DFT results

With PBEsol, we obtain for Sc-doped Σ11 (113)[1-10] symmetric tilt grain boundary in fcc Ir (1 solute atom per 0.86 nm²) (remark: only its sign in r2SCAN was checked against measurements) an effect of solute on work of separation, per solute atom, Rice-Wang (positive = cohesion-enhancing, negative = embrittling), without solute rearrangement to other surface sites of -0.69 eV. Calculations on Mn substituting for Sc at the Σ5 (310)[001] symmetric tilt grain boundary in L1_2-Al3Sc (1 solute atom per 1.06 nm²) with r²SCAN (remark: not checked against measurements) yield a ΔW_sep per solute atom (Rice-Wang), solute at the most stable site of either fracture surface, negative for embrittlement of -0.25 eV, an areal change in separation energy caused by the solute, for the most favorable site on either fracture surface of -0.04 J/m^2 and an E_seg^FS (substitutional in bulk Al3Sc → lowest-energy site on either fracture surface, negative = bound) of -0.65 eV. With PBEsol, we obtain for Ge segregant at the Σ3 (111)[1-10] STGB in bcc Mo (1 solute atom per 0.69 nm²) (remark: only its sign in r2SCAN was checked against measurements) a ΔW_sep per solute atom (Rice-Wang), solute at the most stable site of either fracture surface, negative for embrittlement of -0.94 eV. Calculations on sulfur segregated at the Mo(110)∥Si-terminated 3C-SiC(111) coincidence interface (1 solute per 0.84 nm², 6:5 surface unit cell match, twist angle 19.5°, SiC strain 2.3% and 0.2%) with r²SCAN (remark: this method missed its lab check; an idealized interface, with no sites tried inside the SiC) yield a Rice-Wang change in cleavage work per impurity atom (negative when embrittling), impurity left on the Mo side of the cleaved interface of -2.69 eV and a solute-induced change in work of separation, with the solute on the Mo side after fracture of -0.51 J/m^2. Calculations on Mg-doped Σ11 (113)[1-10] symmetric tilt grain boundary in fcc Cu (1 solute atom per 0.85 nm²) with PBEsol (remark: only its sign in r2SCAN was checked against measurements) yield a ΔW_sep per solute atom (Rice-Wang), solute at the most stable site of either fracture surface, negative for embrittlement of -0.60 eV. Calculations on the CoSi2(111)/3C-SiC(111) coincidence interface (Si/Si termination) containing interstitial C (1 solute per 1.10 nm², 9:13 surface unit cell match, twist angle 13.9°, SiC strain 1.5% and 1.5%) with RPBE (remark: the same calculation in r2SCAN missed its lab check; an idealized interface, with no sites tried inside the SiC; includes a transfer of charge that parted faces wouldn't have) yield a ΔW_sep per solute atom (Rice-Wang), solute on the SiC fracture surface, negative for embrittlement of 0.13 eV. With RPBE, we obtain for N at the Σ7 (21-30)[0001] symmetric tilt grain boundary in hcp Ru (one solute atom per 0.61 nm²) (remark: only its sign in r2SCAN was checked against measurements; a lower, rearranged form isn't counted; the host has moments that may be an artifact) a ΔW_sep per solute atom (Rice-Wang), solute at the most stable site of either fracture surface, negative for embrittlement of -1.14 eV. Calculations on Al at the coincidence-site-lattice interface Rh(111)/bcc Ta(110) (one solute atom per 0.75 nm², with Ta strained -0.4% and -2.4% to fit a 6:5 surface-cell match at 19.5° rotation) with r²SCAN (remark: this method missed its lab check; an idealized interface, with no sites tried inside the Ta; the host has moments that may be an artifact; the conductor would break within itself first) yield a Rice-Wang change in cleavage work per impurity atom (negative when embrittling), impurity left on the Rh side of the cleaved interface of -0.20 eV and a solute-induced change in work of separation, with the solute on the Rh side after fracture of -0.04 J/m^2. Calculations on Si-site B at the coincidence heterointerface of CoSi2(111) (Si termination) with TaN(0001) (WC prototype, N termination) (1 solute per 0.86 nm², 7:12 surface unit cell match, twist angle 10.9°, TaN strain -2.2% and -2.2%) with RPBE (remark: the same calculation in r2SCAN missed its lab check; an idealized interface, with no sites tried inside the TaN; a lower structure may exist; the clean interface may be only metastable; the conductor would break within itself first; the fracture surfaces are metastable) yield a ΔW_sep per solute atom (Rice-Wang), solute on the CoSi2 fracture surface, negative for embrittlement of 0.41 eV. With r²SCAN, we obtain for TiSi2 (Strukturbericht C54), (101) twin boundary, Cl on Ti site (Γ = 1/0.80 atoms/nm², orthorhombic axes labelled so that a < b < c) (remark: not checked against measurements; a lower, rearranged form isn't counted; the host has moments that may be an artifact) a ΔW_sep per solute atom (Rice-Wang), solute at the most stable site of either fracture surface, negative for embrittlement of -5.33 eV, an areal change in separation energy caused by the solute, for the most favorable site on either fracture surface of -1.06 J/m^2 and an E_seg^FS (substitutional in bulk TiSi2 → lowest-energy site on either fracture surface, negative = bound) of -5.63 eV. With PBEsol, we obtain for P_Al substitutional defect at the coincidence-site interface of NiAl(110) and cubic (3C) SiC(111) with Si termination (1 solute per 1.16 nm², 10:14 surface unit cell match, twist angle 10.9°, SiC strain 1.4% and -0.6%) (remark: the same calculation in r2SCAN missed its lab check; an idealized interface, with no sites tried inside the SiC; includes a transfer of charge that parted faces wouldn't have) a ΔW_sep per solute atom (Rice-Wang), solute on the SiC fracture surface, negative for embrittlement of 0.49 eV. With r²SCAN, we obtain for interstitial C at the metastable form of the coincidence interface of C54 TiSi2(001) with N-terminated TiN(111) (one solute atom per 1.38 nm², matched at 7:19 surface cells, rotated by 4.2°, TiN strained by -3.1% and -3.6%, with a the shortest axis and c the longest) (remark: this method missed its lab check; an idealized interface, with no sites tried inside the TiN; the clean interface may be only metastable; the fracture surfaces are metastable; the host has moments that may be an artifact; the conductor would break within itself first) a ΔW_sep per solute atom (Rice-Wang), solute on the TiSi2 fracture surface, negative for embrittlement of 0.09 eV and a change in work of separation per unit area, solute on the TiSi2 fracture surface of 0.01 J/m^2. With RPBE, we obtain for S_Ni at the (111) twin boundary of MnP-type NiSi (1 solute atom per 1.14 nm²) (remark: not checked against measurements; the cut leaves faces that lie above the crystal's plain ones) an effect of solute on work of separation, per solute atom, Rice-Wang (positive = cohesion-enhancing, negative = embrittling), without solute rearrangement to other surface sites of -2.27 eV. With r²SCAN, we obtain for B replacing Si at the Σ11 (113)[1-10] STGB in fluorite-structure CoSi2 (1 solute atom per 0.94 nm²) (remark: not checked against measurements; the fracture surfaces are metastable; the host has moments that may be an artifact) an effect of solute on work of separation, per solute atom, Rice-Wang (positive = cohesion-enhancing, negative = embrittling), without solute rearrangement to other surface sites of 0.63 eV, a Δ(2γ_int), solute left at its as-cleaved site of 0.11 J/m^2 and an as-cleaved fracture-surface segregation energy relative to substitutional solute in bulk CoSi2 (negative = attractive) of -0.62 eV. With r²SCAN, we obtain for Cu at the Mo(110)/β-Si3N4(0001) coincidence interface (1 solute per 1.05 nm², 15:2 surface unit cell match, twist angle 19.5°, Si3N4 strain 3.6% and 1.5%) (remark: this method missed its lab check; an idealized interface, with no sites tried inside the Si3N4; the fracture surfaces are metastable; may not be fully relaxed; includes a transfer of charge that parted faces wouldn't have) a ΔW_sep per solute atom (Rice-Wang), solute on the Si3N4 fracture surface, negative for embrittlement of -0.32 eV and a change in work of separation per unit area, solute on the Si3N4 fracture surface of -0.05 J/m^2. With RPBE, we obtain for B at the Rh(111)/3C-SiC(111) coincidence interface with Si-terminated SiC (1 solute per 0.75 nm², 4:3 surface unit cell match, twist angle 30°, SiC strain 0.7% and 0.7%) (remark: the same calculation in r2SCAN missed its lab check; an idealized interface, with no sites tried inside the SiC; a lower, rearranged form isn't counted; the conductor would break within itself first; includes a transfer of charge that parted faces wouldn't have) a ΔW_sep per solute atom (Rice-Wang), solute on the SiC fracture surface, negative for embrittlement of -0.10 eV. Calculations on Al at the coincidence interface of Ir(111) with bcc Ta(110) (one solute atom per 0.77 nm², matched at 6:5 surface cells, rotated by 19.5°, Ta strained by 0.8% and -1.3%) with RPBE (remark: the same calculation in r2SCAN missed its lab check; an idealized interface, with no sites tried inside the Ta; the conductor would break within itself first) yield a Rice-Wang change in cleavage work per impurity atom (negative when embrittling), impurity left on the Ir side of the cleaved interface of -0.27 eV. Calculations on Y substituting for Al at the (01-12) twin boundary in corundum Al2O3 (q = 0, 1 solute atom per 0.98 nm²) with r²SCAN (remark: not checked against measurements) yield a ΔW_sep per solute atom (Rice-Wang), solute at the most stable site of either fracture surface, negative for embrittlement of -1.26 eV, an areal change in separation energy caused by the solute, for the most favorable site on either fracture surface of -0.21 J/m^2 and an E_seg^FS (substitutional in bulk Al2O3 → lowest-energy site on either fracture surface, negative = bound) of -2.51 eV. With PBEsol, we obtain for Si on the Al site at the coincidence interface between NiAl(110) and O-terminated α-quartz SiO2(0001) (1 solute per 1.74 nm², 15:8 surface unit cell match, twist angle 30°, SiO2 strain 2.9% and 0.8%) (remark: the same calculation in r2SCAN missed its lab check; an idealized interface, with no sites tried inside the SiO2; the partner has distorted; the conductor would break within itself first; the fracture surfaces are metastable; the bare oxygen-rich face may have a lower form) a ΔW_sep per solute atom (Rice-Wang), solute on the NiAl fracture surface, negative for embrittlement of 0.09 eV. Calculations on interstitial carbon at the coincidence boundary between RuAl(110) and the N-terminated TiN(111) surface (1 solute per 1.64 nm², 13:21 surface unit cell match, twist angle 11.3°, TiN strain 1.7% and -1.2%) with PBEsol (remark: the same calculation in r2SCAN missed its lab check; an idealized interface, with no sites tried inside the TiN) yield a ΔW_sep per solute atom (Rice-Wang), solute on the RuAl fracture surface, negative for embrittlement of -0.68 eV. With PBEsol, we obtain for C at the coincidence interface of Ir(111) with Si-terminated 3C-SiC(111) (one solute atom per 0.77 nm², matched at 4:3 surface cells, rotated by 30°, SiC strained by 1.9% and 1.9%) (remark: the same calculation in r2SCAN missed its lab check; an idealized interface, with no sites tried inside the SiC; the conductor would break within itself first; includes a transfer of charge that parted faces wouldn't have) a ΔW_sep per solute atom (Rice-Wang), solute on the SiC fracture surface, negative for embrittlement of -1.46 eV. With r²SCAN, we obtain for RuAl (CsCl prototype), Σ3 (112)[1-10] symmetric tilt grain boundary, Mo on Ru site (1 solute atom per 0.87 nm²) (remark: not checked against measurements; the host has moments that may be an artifact) a ΔW_sep per solute atom (Rice-Wang), solute at the most stable site of either fracture surface, negative for embrittlement of -0.71 eV, an areal change in separation energy caused by the solute, for the most favorable site on either fracture surface of -0.13 J/m^2 and an E_seg^FS (substitutional in bulk RuAl → lowest-energy site on either fracture surface, negative = bound) of -1.40 eV. Calculations on WSi2 (C11b), (112)[1-10] symmetric tilt GB, S on W site (1 solute atom per 0.82 nm²) with PBEsol (remark: not checked against measurements) yield a ΔW_sep per solute atom (Rice-Wang), solute at the most stable site of either fracture surface, negative for embrittlement of -2.82 eV. With RPBE, we obtain for hydrogen at the coincidence-lattice interface of copper (111) with the tantalum-terminated (0001) face of WC-type TaN (1 solute per 0.66 nm², 4:3 surface unit cell match, twist angle 30°, TaN strain -0.6% and -0.6%) (remark: the same calculation in r2SCAN missed its lab check; an idealized interface, with no sites tried inside the TaN; the conductor would break within itself first) a Rice-Wang change in cleavage work per impurity atom (negative when embrittling), impurity left on the Cu side of the cleaved interface of 0.00 eV. With r²SCAN, we obtain for Cl at the Rh(111)/β-Si3N4(0001) coincidence interface (1 solute per 1.56 nm², 25:3 surface unit cell match, twist angle 30°, Si3N4 strain 2% and 2%) (remark: this method missed its lab check; an idealized interface, with no sites tried inside the Si3N4; the host has moments that may be an artifact; may not be fully relaxed) a Rice-Wang change in cleavage work per impurity atom (negative when embrittling), impurity left on the Rh side of the cleaved interface of -2.67 eV and a solute-induced change in work of separation, with the solute on the Rh side after fracture of -0.27 J/m^2. Calculations on C solute atom in the Σ9 (221)/[1-10] symmetric tilt GB of face-centred cubic Rh (1 solute atom per 0.87 nm²) with r²SCAN (remark: only its sign was checked against measurements; the host has moments that may be an artifact) yield a ΔW_sep per solute atom (Rice-Wang), solute at the most stable site of either fracture surface, negative for embrittlement of -0.31 eV and an areal change in separation energy caused by the solute, for the most favorable site on either fracture surface of -0.06 J/m^2. With RPBE, we obtain for H at the coincidence interface of Rh(111) with N-terminated wurtzite AlN(000-1) (one solute atom per 0.75 nm², matched at 4:3 surface cells, rotated by 30°, AlN strained by -0.1% and -0.1%) (remark: the same calculation in r2SCAN missed its lab check; an idealized interface, with no sites tried inside the AlN) a Rice-Wang change in cleavage work per impurity atom (negative when embrittling), impurity left on the Rh side of the cleaved interface of -0.62 eV. Calculations on S_Ru substitutional defect at the coincidence-site interface of RuAl(110) and cubic (3C) SiC(111) with Si termination (1 solute per 1.64 nm², 13:20 surface unit cell match, twist angle 16.1°, SiC strain 0.8% and -1.3%) with r²SCAN (remark: this method missed its lab check; an idealized interface, with no sites tried inside the SiC; the host has moments that may be an artifact) yield a ΔW_sep per solute atom (Rice-Wang), solute on the RuAl fracture surface, negative for embrittlement of -1.41 eV and a change in work of separation per unit area, solute on the RuAl fracture surface of -0.14 J/m^2. Calculations on aluminum at the coincidence-lattice interface of molybdenum (110) with the tantalum-terminated (0001) face of WC-type TaN (1 solute per 1.05 nm², 15:14 surface unit cell match, twist angle 0.4°, TaN strain 1.4% and -0.7%) with r²SCAN (remark: this method missed its lab check; an idealized interface, with no sites tried inside the TaN; the host has moments that may be an artifact) yield a ΔW_sep per solute atom (Rice-Wang), solute on the TaN fracture surface, negative for embrittlement of 0.32 eV and a change in work of separation per unit area, solute on the TaN fracture surface of 0.05 J/m^2. Calculations on S_Sc substitutional defect at the coincidence-site interface of Al3Sc(111) and Ta-terminated WC-structured TaN(0001) (1 solute per 0.87 nm², 1:4 surface unit cell match, twist angle 0°, TaN strain -1.6% and -1.6%) with RPBE (remark: the same calculation in r2SCAN missed its lab check; an idealized interface, with no sites tried inside the TaN; the conductor would break within itself first) yield a ΔW_sep per solute atom (Rice-Wang), solute on the TaN fracture surface, negative for embrittlement of -2.27 eV. Calculations on H-segregated Ru(0001)/TaN(0001) coincidence interface, with TaN in the WC prototype and Ta-terminated (1 solute per 1.01 nm², 16:13 surface unit cell match, twist angle 13.9°, TaN strain 2.2% and 2.2%) with PBEsol (remark: the same calculation in r2SCAN missed its lab check; an idealized interface, with no sites tried inside the TaN; the conductor would break within itself first) yield a Rice-Wang change in cleavage work per impurity atom (negative when embrittling), impurity left on the Ru side of the cleaved interface of -0.49 eV. Calculations on S incorporated on an interfacial Al lattice site in a commensurate NiAl(110)/Ru(0001) heterostructure (one solute atom per 0.93 nm², with Ru strained -0.2% and -2.2% to fit a 8:15 surface-cell match at 30° rotation) with PBEsol (remark: the same calculation in r2SCAN missed its lab check; an idealized interface, with no sites tried inside the Ru; the conductor would break within itself first) yield a Rice-Wang change in cleavage work per impurity atom (negative when embrittling), impurity left on the Ru side of the cleaved interface of -1.47 eV.